First-principles data

Compound, Functional, Ta-N distance in the transition state (breaking bond) [Å], Magnitude of the transition state's imaginary frequency (rigid slab) [cm-1], Net Bader charge on the adsorbate in the transition state [e], Zero-point correction to the forward barrier [eV]
the reaction Ta((CH3)3CN)(NH2)* → Ta((CH3)3CN)* + NH2* on N-terminated ε-TaN(10-11), rev-vdW-DF2, 3.33, 146, -0.59, -0.03